Simulation summary

the BaGa4 (001) surface [I4/mmm, no. 139] (top layer half a layer of Ba, then Ga) was studied in DFT-r2SCAN, where its Δz of surface Ba (positive away from the slab center) equals -0.14 Å.